DFT results

When orthorhombic barium metasilicate is calculated with PBEsol, the volume is 15.8 Å³/atom.